Compound, System, Theory, Remark, Bonded In–C distance [Å], Smallest r(In–O) to a substrate atom [Å], Longest In–O(surf) bond length [Å], Height above the topmost non-hydrogen atom of the adsorbate-free surface [Å]
bare amorphous Al2O3, "In atom (in C2H6In; bonded to 2 C, and to 2 O of the surface) of reacted InMe3 (split into C2H6In (on O) and CH3 (on Al)), coverage 0.90 per nm²", r²SCAN+rVV10, "one small patch, and a learned potential made the glass; other products may be lower", 2.14, 2.22, 2.26, 1.7